First-principles data

Crystal	Space group	Method	Remark	Formation energy referenced to the R3̄c phases of SrTiO₃ and BaTiO₃ [meV/atom]
BaSrTi₂O₆	Fm3̄m	DFT-PBEsol	doubtful: the cell and its end members may not have kept one structure	6.756